When a S substitutional on O in MgBaTe2O7 (Ama2, no. 40) (site 8c at 0.01 0.14 0.69) is calculated with HSE06, the ε(2+/0) − E_v is 1.69 eV and the E_c − ε(2+/0) is 2.13 eV.
We ran r²SCAN with HSE06 band edges on N on O's site in cristobalite-type BPO4 (I-4) (in the growth that favours it most) and found that its formation energy E_f of the defect with charge +1 for a Fermi level at the top of the valence band is 0.95 eV, its formation energy E_f of the defect with charge 0 for a Fermi level at the top of the valence band is 2.58 eV and its formation energy E_f of the defect with charge -1 for a Fermi level at the top of the valence band is 6.51 eV.
When SnAg3P7 (P21/m, no. 11) is calculated with r2SCAN, the ΔH_f is -0.09 eV atom⁻¹.
We ran r2SCAN on a SnGa5Ba5(0001) slab (P-6m2, no. 187) (Ba-terminated, with BaGa beneath) and found that its vacuum work function is 2.33 eV.
When Ni on Zn's site in Zn3Te2Se (Cc) (site 4a at 0.0 0.24 0.52) is calculated with r²SCAN+rVV10 with HSE06 band edges, the ε(1+/0) − E_v is 0.02 eV, the E_c − ε(1+/0) is 2.21 eV, the ε(0/1-) − E_v is 1.33 eV and the E_c − ε(0/1-) is 0.90 eV.
We ran r²SCAN on a learned potential's paths on La migration by the vacancy mechanism in LaRhC2 (P41) (path: the easiest) and found that its migration barrier is 1.83 eV.
We ran HSE06 on interstitial Ag in zinc-blende InP (F-43m) and found that its E_c − ε(1+/0) is 0.00 eV.
We ran r2SCAN on a ZnCdSi2As4(001) slab (I-4, no. 82) (terminated by a half layer of As, with ZnSi beneath, from the bulk band edges) and found that its electron affinity is 4.19 eV.
We ran r2SCAN on AuCa2N (Cmcm, no. 63) and found that its first-neighbor distance r(Ca–N) is 2.39 angstrom and its smallest gold–gold separation d_min is 2.86 angstrom.
We ran HSE06 on a defect pair of a B substitutional on Si and a Si monovacancy in 4H-SiC (remark: B_Si–v_Si(0) can rearrange into a lower defect; B_Si–v_Si can rearrange into a lower defect; shallow levels aren't counted) and found that its q_max (most positive stable charge) is 0 e.
When a Cu-on-Sc antisite in HfScCuSe4 (Imma, no. 74) (in the growth that favours it most) is calculated with r²SCAN with HSE06 band edges (remark: further charges may be stable), the formation energy E_f of the defect with charge -1 for a Fermi level at the top of the valence band is 1.31 eV and the formation energy E_f of the defect with charge -2 for a Fermi level at the top of the valence band is 1.85 eV.
When the (001) surface of Sr3Al2N4 (Pnna) (ending in 2 Sr over Sr) is calculated with r2SCAN, the surface LUMO depth below the bulk conduction band minimum is 1.17 eV and the azimuthally averaged tensile surface stress is 0.8 N/m.